DFT-LDA run on tetragonal Sr₃CuFe₂O₆ (P4/mmm) finished: electronic density of states near the Fermi level (within about 0.4 eV) = 0.422 states/eV per atom, spin polarisation near the Fermi level = -55.77 %, largest local spin magnetic moment μ_spin = 2.141 Bohr magnetons
DFT (PBEsol) run on cubic NaLiTa₂O₆ (Fm3̄m), under an applied pressure of 2.5 GPa finished: volume per atom = 12.1 A^3/atom
r2SCAN meta-GGA run on orthorhombic NbAg₅Sn₂ (Pmm2) finished: calculated density = 9.521 g/cm^3, mean distance to the closest neighbouring atom = 2.869 angstrom, a = 4.677 angstrom, b lattice parameter = 5.817 angstrom, unit-cell edge length c = 5.574 angstrom, mean distance between the niobium site and the 12 closest atoms = 3.007 angstrom
HSE06+D3(BJ) run on CdBi2Se4, sheet finished: calculated min. direct gap = 1.817 eV
PET-OMAD-S (machine-learned potential) run on trigonal B₃AlN₂As₂ (P3m1) finished: formation enthalpy = -0.21 eV/atom
PET-MAD-S 1.6 (machine-learned potential) run on tetragonal BAlN₂ (P4̄m2) finished: bulk modulus B = 270 GPa
DFT (PBE) run on barium monoferrite (BaFe₂S₄), biaxial ε∥ = +1.6%, (001) plane finished: calculated min. direct gap = 0.793 eV
DFT (PBE) run on hexagonal K₂NCl (P6̄m2) finished: electronic density of states near the Fermi level (within about 0.2 eV) = 0.747 states/eV per atom
PBE0@PBE run on rhombohedral Li₂TaNbO₆ (R3) finished: calculated band-gap energy = 6.70 eV
r2SCAN+rVV10 run on monoclinic CoNi₃GeSi₃ (Pm) finished: electronic density of states near the Fermi level (within about 0.2 eV) = 0.258 states/eV per atom
DFT-LDA run on orthorhombic yttrium monoaluminate (Imma), +2% biaxial strain in (001), no Poisson relaxation finished: hole effective mass (harmonic mean over directions) = 1.058 m₀
DFT-LDA run on tetragonal Zr₂CN (P4/mmm), +1.5% [100] uniaxial strain finished: DOS at the Fermi level = 0.245 states/eV per atom, mean Fermi speed = 7.896 10⁵ m/s
DFT (PBEsol) run on tetragonal SiIn (I4̄m2), under an applied pressure of 0.5 GPa finished: relative volume change = -0.725 %
r2SCAN meta-GGA run on orthorhombic W₂TiVO₈ (Pmmm), applied [010]–[001] shear of +1.8% finished: electronic density of states near the Fermi level (within about 0.4 eV) = 0.623 states/eV per atom, E_strain = 4.871 meV per atom
DFT (PBE) run on In3GaAsSb3 (Pmm2) finished: volume per atom = 33.1 A^3/atom
DFT (PBEsol) run on trigonal InTlBi₂ (P3m1), under an applied pressure of 1.5 GPa finished: a = 4.728 angstrom, unit-cell edge length c = 7.752 angstrom, calculated density = 8.156 g/cm^3, mean distance to the closest neighbouring atom = 2.891 angstrom, minimum first-shell coordination distance d_min of Tl = 2.910 angstrom, longest Tl bond length in the first coordination shell = 2.931 angstrom